DFT results

1. Al3 Co2 Ga3 Ti4 (space group I4/mmm, tetragonal): PET-OMat-S (machine-learned potential) ΔEf -0.44 eV per atom
2. NiAu2CuSn2 (space group Immm), +0.75% uniaxial strain along [001]: HSE06 atomic volume 17.7 Å3/atom